Calculated properties

Formula	Space group	Theory	Result
MgHfPt6	P4/mmm	r2SCAN	Hf 5d PDOS at EF (states/eV/Hf atom) 0.14; Pt 5d PDOS at EF (states/eV/Pt atom) 0.79
Sr5InAl8	R-3m	r2SCAN	Sr 4d PDOS at EF (states/eV/Sr atom) 0.50; In 5s PDOS at EF (states/eV/In atom) 0.042; In 5p PDOS at EF (states/eV/In atom) 0.31; Al 3p PDOS at EF (states/eV/Al atom) 0.40
Ca6MgZn2	Immm	r2SCAN	Ca 3d PDOS at EF (states/eV/Ca atom) 0.85; Zn 3d PDOS at EF (states/eV/Zn atom) 0.005
Pt2CrAl	P4/mmm	r2SCAN	Pt 5d PDOS at EF (states/eV/Pt atom) 0.21; Cr 3d PDOS at EF (states/eV/Cr atom) 0.38; Al 3p PDOS at EF (states/eV/Al atom) 0.12